## Ti2CuSn [P4/mmm, no. 123], neutral antisite Ti on the Sn sublattice, supercell size: 32 atoms
r2SCAN meta-GGA results
mean outward shift of the defect site's first shell of neighbours: -0.049 Å
largest shift of a host atom: 0.052 Å

## Rh2Ga5 [P-1], neutral Ga-on-Rh antisite, 28-atom cell
r2SCAN meta-GGA results
mean outward shift of the defect site's first shell of neighbours: 0.105 Å
largest shift of a host atom: 0.440 Å

## In6AlP6Sb [R3m, no. 160], neutral P vacancy defect (site 4 of 6), supercell size: 42 atoms
r2SCAN meta-GGA results
mean outward shift of the defect site's first shell of neighbours: -0.299 Å
largest shift of a host atom: 0.312 Å

## MgIn2GeO6 [R3], neutral Mg vacancy, 40-atom cell
r2SCAN meta-GGA results
mean outward shift of the defect site's first shell of neighbours: 0.108 Å
largest shift of a host atom: 0.253 Å

## ZnC [P-3m1, no. 164], neutral C vacancy defect, supercell size: 36 atoms
r²SCAN+D3(BJ) results
mean outward shift of the defect site's first shell of neighbours: 0.110 Å
largest shift of a host atom: 1.861 Å

## In3GaSe3S [R3m, no. 160], neutral Se vacancy defect (site 3 of 3), supercell size: 32 atoms
r²SCAN+D3(BJ) results
mean outward shift of the defect site's first shell of neighbours: -0.248 Å
largest shift of a host atom: 0.257 Å

## Y5AgCu2 [I4/mcm, no. 140], neutral Y vacancy defect (14-fold site), supercell size: 32 atoms
r2SCAN meta-GGA results
mean outward shift of the defect site's first shell of neighbours: -0.067 Å
largest shift of a host atom: 0.254 Å

## Cd3Zn4Se7 [R3, no. 146], neutral Zn vacancy defect (site 2 of 2), supercell size: 42 atoms
r2SCAN meta-GGA results
mean outward shift of the defect site's first shell of neighbours: -0.099 Å
largest shift of a host atom: 0.161 Å

## MgZn5S5Se [Pm], neutral S vacancy (site 2 of 5), 24-atom cell
HSE06 hybrid DFT results
mean outward shift of the defect site's first shell of neighbours: -0.136 Å
largest shift of a host atom: 0.717 Å

## Ru2PtAg [Cm, no. 8], neutral antisite Pt on the Ag sublattice, supercell size: 36 atoms
r2SCAN meta-GGA results
mean outward shift of the defect site's first shell of neighbours: -0.014 Å
largest shift of a host atom: 0.046 Å

## ScFeZn4 [F-43m], neutral Sc vacancy, 24-atom cell
DFT (PBEsol) results
mean outward shift of the defect site's first shell of neighbours: -0.033 Å
largest shift of a host atom: 0.039 Å

## HfZrPtS6 [P3m1, no. 156], neutral S vacancy defect (site 6 of 6), supercell size: 36 atoms
r²SCAN+D3(BJ) results
mean outward shift of the defect site's first shell of neighbours: 0.051 Å
largest shift of a host atom: 0.051 Å